DFT results

With r²SCAN+rVV10, we obtain for Au (space group Fm-3m) (+3% biaxial strain in the (111) plane, other dimensions held) a density of states within about 0.2 eV of the Fermi level of 0.279 states/eV per atom, a mean Fermi velocity of 14.05 10⁵ m/s, a Drude plasma energy (mean over directions) of 8.915 eV, a Drude plasma energy (in the basal plane) of 8.887 eV, a Drude plasma energy (along c) of 8.971 eV and a resistivity times mean free path, ρλ (mean over directions) of 8.783 10⁻¹⁶ Ω m². In experiments on unstrained Au (Fm-3m), the plasma energy is 9 eV (Drude, interband term separate), the plasma energy is 8.6 eV (Drude model) and the plasma energy is 8.7 eV.
With WC, we obtain for YRe2Ga2C (space group P4/mmm) (on the lattice of YMn2Ga2C) a density of states within about 0.2 eV of the Fermi level of 0.440 states/eV per atom.
Calculations on NbRuSi (space group P-6m2) (+3% biaxial strain in the (10-10) plane, other dimensions held) with BLYP yield a density of states within about 0.2 eV of the Fermi level of 0.649 states/eV per atom, a mean Fermi velocity of 4.445 10⁵ m/s, an energy relative to the unstrained cell of 33.86 meV/atom and a mean in-plane stress, positive in tension of 10.71 GPa.
With HSEsol, we obtain for trigonal N4Nb2TiZr (space group #156) a density of states within about 0.2 eV of the Fermi level of 0.225 states/eV per atom.
Calculations on Ag4SnIn (space group P4/mmm) with HSE06 yield a density of states within about 0.2 eV of the Fermi level of 0.286 states/eV per atom.
Calculations on tetragonal AlCu3 (space group #139) (on the lattice of Co3Al) with PBEsol yield a density of states within about 0.2 eV of the Fermi level of 0.251 states/eV per atom and a mean Fermi velocity of 12.06 10⁵ m/s.
Calculations on trigonal AlN3PSb3 (space group #156) (on the lattice of In3AlN3P) with r²SCAN+rVV10 yield a density of states within about 0.2 eV of the Fermi level of 0.315 states/eV per atom.
With PBEsol, we obtain for orthorhombic Al2SiTi (space group #63) (on the lattice of ZrAl2Si) a density of states within about 0.2 eV of the Fermi level of 0.339 states/eV per atom.
Calculations on tetragonal AuPt5 (space group #123) with PBEsol yield a density of states within about 0.2 eV of the Fermi level of 1.441 states/eV per atom, a Drude plasma energy (mean over directions) of 6.383 eV, a Drude plasma energy (in the basal plane) of 6.772 eV, a Drude plasma energy (along c) of 5.521 eV, a resistivity times mean free path, ρλ (mean over directions) of 5.596 10⁻¹⁶ Ω m² and a resistivity times mean free path, ρλ (in the basal plane) of 4.815 10⁻¹⁶ Ω m².
Calculations on tetragonal AgPd4SnZn2 (space group #123) with r²SCAN+SOC yield a density of states within about 0.2 eV of the Fermi level of 0.388 states/eV per atom.
With r2SCAN, we obtain for monoclinic Al4N2PSb (space group #8) a density of states within about 0.2 eV of the Fermi level of 0.257 states/eV per atom.
Calculations on trigonal C3MoSiTa (space group #156) with TM yield a density of states within about 0.2 eV of the Fermi level of 0.503 states/eV per atom.
With PBEsol, we obtain for cubic CoFeRhSi (space group #216) a density of states within about 0.2 eV of the Fermi level of 1.414 states/eV per atom, a mean Fermi velocity of 2.008 10⁵ m/s, a spin polarisation near the Fermi level of -71.55 % and a largest spin moment on one atom of 2.838 μB.
Calculations on ScHf3Zr2 (space group P-62m) with r²SCAN+SOC yield a density of states within about 0.2 eV of the Fermi level of 0.639 states/eV per atom.
With r²SCAN-L, we obtain for tetragonal Cd2RuTa3 (space group #123) a density of states within about 0.2 eV of the Fermi level of 0.869 states/eV per atom.
Calculations on orthorhombic RuW (space group #51) (on the lattice of WPt) with r2SCAN yield a density of states within about 0.2 eV of the Fermi level of 1.218 states/eV per atom and a mean Fermi velocity of 3.472 10⁵ m/s.
With r²SCAN-L, we obtain for orthorhombic AsMoP3Ta3 (space group #38) a density of states within about 0.2 eV of the Fermi level of 0.386 states/eV per atom.
With AM05, we obtain for tetragonal BaMgPd2Zn (space group #119) a density of states within about 0.2 eV of the Fermi level of 0.369 states/eV per atom.
With PBEsol, we obtain for InGa3P2Sb2 (space group Pm) a density of states within about 0.2 eV of the Fermi level of 0.053 states/eV per atom.
With HSE06, we obtain for hexagonal Au2BiNi3 (space group #187) a density of states within about 0.2 eV of the Fermi level of 0.487 states/eV per atom.
With r2SCAN, we obtain for cubic Cr2FeMo (space group #225) (on the lattice of V2MoFe) (remark: doubtful) a density of states within about 0.2 eV of the Fermi level of 0.717 states/eV per atom, a mean Fermi velocity of 2.450 10⁵ m/s, a spin polarisation near the Fermi level of 44.61 % and a largest spin moment on one atom of 3.063 μB.
With vdW-DF-cx, we obtain for orthorhombic AuBaGa2In (space group #44) a density of states within about 0.2 eV of the Fermi level of 0.395 states/eV per atom.
With HISS, we obtain for tetragonal GaGeMn (space group #129) (-3.6% biaxial strain in the (100) plane) a density of states within about 0.2 eV of the Fermi level of 0.212 states/eV per atom, a spin polarisation near the Fermi level of -1.95 % and a largest spin moment on one atom of 4.059 μB. As measured, unstrained GaGeMn (Cu2Sb type, P4/nmm) has an ordered moment of 1.66 μB (for Mn, M(I) site).
With r2SCAN, we obtain for ZrMoN (space group Pmn21) a density of states within about 0.2 eV of the Fermi level of 0.530 states/eV per atom, a Drude plasma energy (mean over directions) of 4.249 eV and a resistivity times mean free path, ρλ (mean over directions) of 12.30 10⁻¹⁶ Ω m².
Calculations on SrMgTiPt2 (space group I-4m2) with optB86b-vdW yield a density of states within about 0.2 eV of the Fermi level of 0.906 states/eV per atom.
Calculations on tetragonal Mo2Si (space group #129) with vdW-DF-cx yield a density of states within about 0.2 eV of the Fermi level of 0.760 states/eV per atom.
With r2SCAN, we obtain for hexagonal AlGaY (space group #187) (on the lattice of YAlSi) a density of states within about 0.2 eV of the Fermi level of 0.428 states/eV per atom, a mean Fermi velocity of 5.989 10⁵ m/s, a Drude plasma energy (mean over directions) of 4.707 eV, a Drude plasma energy (in the basal plane) of 4.997 eV, a Drude plasma energy (along c) of 4.067 eV and a resistivity times mean free path, ρλ (mean over directions) of 15.36 10⁻¹⁶ Ω m².
With PBEsol, we obtain for Mg3NbIr4 (space group P4/mmm) a density of states within about 0.2 eV of the Fermi level of 0.223 states/eV per atom, a shear modulus (Hill average) of 95.92 GPa, a Young's modulus (Hill average) of 245.8 GPa, an elastic constant C11 of 338.2 GPa, an elastic constant C12 of 92.69 GPa and an elastic constant C13 of 141.2 GPa.
With r²SCAN+D3(BJ)-ATM+SOC, we obtain for Pt2ZnGa2 (space group P-3m1) a density of states within about 0.2 eV of the Fermi level of 0.276 states/eV per atom.
With LAK, we obtain for WRu2Zn (space group Fm-3m) (at 7.5 GPa) a density of states within about 0.2 eV of the Fermi level of 0.101 states/eV per atom.
Calculations on monoclinic GeSiW2 (space group #10) with HSE06 yield a density of states within about 0.2 eV of the Fermi level of 0.505 states/eV per atom, a mean Fermi velocity of 7.912 10⁵ m/s, a shear modulus (Hill average) of 76.95 GPa, a Young's modulus (Hill average) of 207.1 GPa, a Poisson's ratio (Hill average) of 0.345 and a longitudinal speed of sound in a polycrystal of 4.987 km/s.
Calculations on cubic CoFeInV (space group #216) with r2SCAN (remark: not the ground state; doubtful) yield a density of states within about 0.2 eV of the Fermi level of 1.023 states/eV per atom, a mean Fermi velocity of 1.931 10⁵ m/s, a spin polarisation near the Fermi level of -41.67 %, a shear modulus (Hill average) of 40.78 GPa, a Young's modulus (Hill average) of 110.7 GPa and an elastic constant C11 of 145.0 GPa.